First-principles data

Formula	Symmetry	Case	Functional	Remark	Energy of formation [eV]
Y2IrNiAl	Imm2	V_Y⁰, 30-atom host supercell, chemical potentials taken from the elemental phases	DFT-HSE06	doubtful: it includes the strain energy of another functional's geometry	2.89